Simulation summary

According to r²SCAN, the 18 non-hydroxyl O atoms (those within 4 Å of the defect) at an O vacancy holding two H (charge +2; as one H on metal and a hydroxyl; the missing O was bonded to 1 In and 3 Zn; nearest metals Zn at 1.9 Å, In at 1.9 Å, Zn at 2.0 Å, Zn at 3.1 Å and Zn at 3.2 Å) in InGaZnO4 in a low-density amorphous state at 4.75 g/cm³ (remark: not checked against measurements; a learned potential made the glass; without the cell's charged background, about 0.2 eV higher per unit of positive charge) has an average initial-state O 1s core-level binding energy shift relative to the same atoms in the defect-free structure of 0.19 eV.